Computed values

Formula & Space group & System & Theory & Conduction band minimum below the vacuum level [eV] & expt. \\
\hline
NbBa$_{2}$Li$_{3}$N$_{4}$ & C2/c & (10$\bar{1}$) surface plane, Ba termination above N, from the bulk band edges & DFT-r2SCAN & -0.84 & - \\
CaB$_{3}$O$_{6}$H & Pna2$_{1}$ & (010) surface plane, OH termination above O, from the bulk band edges & DFT-HSE06 & 0.66 & - \\
MgB$_{2}$S$_{4}$O$_{16}$ & C2/c & (11$\bar{1}$) surface plane, O termination above O, O, S and MgO, from the bulk band edges & DFT-HSE06 & 2.35 & - \\
zinc oxide (ZnO) & P6$_{3}$mc & (10$\bar{1}$0) surface plane, half a layer of ZnO termination above ZnO, from the bulk band edges & DFT-HSE06 & 4.28 & ZnO (wurtzite, P63mc): electron affinity 4.35 eV \\
perovskite GaYO$_{3}$ & Pnma & (001) surface plane, O termination above 2 O and Y, from the bulk band edges & DFT-HSE06 & 1.09 & - \\
forsterite (Mg2SiO4) & Pnma & (010) surface, ending in half a plane of Mg over O, from the bulk band edges & DFT-HSE06 & 1.10 & - \\
AlMgON & Pca2$_{1}$ & (100) surface plane, MgAlN termination above O, from the bulk band edges & DFT-HSE06 & 1.64 & - \\
half-Heusler RuTaSb & - & (111) surface plane, Ta termination above Ru, from the bulk band edges & DFT-HSE06 & 3.06 & - \\
nickel tantalate (NiTa$_{2}$O$_{6}$) & P4$_{2}$/mnm & (100) surface plane, 3 O termination above NiTa$_{2}$, from the bulk band edges & r²SCAN+U & 5.06 & - \\
LaSi$_{3}$N$_{5}$ & P2$_{1}$2$_{1}$2$_{1}$ & (001) surface plane, N termination above LaSiN, from the bulk band edges & DFT-HSE06 & 1.02 & - \\
PdBi$_{2}$Li$_{8}$O$_{10}$ & C2/m & (010) surface plane, PdBi2Li8O10 termination above PdBi2Li8O10, from the bulk band edges & DFT-r2SCAN & 3.84 & - \\
VAlO$_{3}$ & P$\bar{1}$ & (100) surface plane, O termination above O and AlV, from the bulk band edges & r²SCAN+U & 3.50 & - \\
PbTl$_{2}$GeS$_{4}$ & P2$_{1}$/c & (30$\bar{2}$) surface plane, S (out of TlPbGeS$_{3}$) termination above half a layer of TlS, Tl$_{0.5}$Pb$_{0.5}$Ge$_{0.5}$S$_{0.5}$ (out of TlPbGeS$_{3}$), Tl$_{0.5}$Pb$_{0.5}$Ge$_{0.5}$S$_{2.5}$ (out of TlPbGeS$_{3}$), half a layer of TlS, TlS, TlPbGeS$_{2}$ (out of TlPbGeS$_{3}$) and TlPbGeS$_{3}$, from the bulk band edges & r²SCAN+rVV10 & 3.49 & - \\
Ti$_{4}$Sr$_{3}$BaO$_{12}$ & P4/mmm & (100) surface plane, Ti$_{4}$O$_{8}$ termination above BaSr$_{3}$O$_{4}$, from the bulk band edges & DFT-r2SCAN & 4.49 & - \\
In$_{2}$CaAs$_{2}$ & R$\bar{3}$m & (10$\bar{1}$4) surface plane, In termination above As, from the bulk band edges & r²SCAN+rVV10 & 3.19 & - \\
Zn$_{7}$CdSe$_{8}$ & F$\bar{4}$3m & (110) surface plane, CdZn$_{3}$Se$_{4}$ termination above Se, from the bulk band edges & DFT-r2SCAN & 4.22 & - \\